crystal  space group  case  functional  remark  result
monoclinic ZrO2  P21/c  interstitial F, charge -1, atom: Zr with 7 O at 2.07 to 2.36 Å and 1 F at 2.44 Å, 2.4 Å from the defect  HSE06 ΔSCF on r2SCAN geometries  such values missed their lab check, which had only other elements  Zr 3d BE shift vs. pristine crystal 0.12 eV
amorphous Hf0.5Zr0.5O2/amorphous SiO2 heterostructure  -  Zr atom (bonded to 7 O at 2.04 to 2.36 Å; 0.3 Å into the amorphous Hf0.5Zr0.5O2 from the interface) in a stack  r2SCAN ΔSCF on HSE06 geometries  atoms' shifts narrowly missed their lab check; one small model of the interface  Zr 3d CLS vs. mean BE inside a-Hf0.5Zr0.5O2 0.82 eV
ordered Hf0.5Zr0.5O2  Pc  H_i–V_O pair, polar orthorhombic phase, Hf and Zr in alternate (001) planes, charge -1, on the O site with 2 Hf at 2.13 to 2.25 Å and 2 Zr at 2.13 to 2.26 Å, atom: Zr with 1 H at 2.08 Å and 6 O at 2.13 to 2.26 Å, 2.0 Å from the defect  r2SCAN ΔSCF  such values missed their lab check, which had only other elements  Zr 3d BE shift vs. pristine crystal -1.63 eV; initial-state component of the zirconium 3d XPS chemical shift, referenced to the defect-free host -0.80 eV; final-state relaxation contribution to the Zr 3d BE shift from the perfect-lattice value -0.83 eV